1. V2CuAu3 (No. 6): DFT-PBEsol calculated band gap 0.0 eV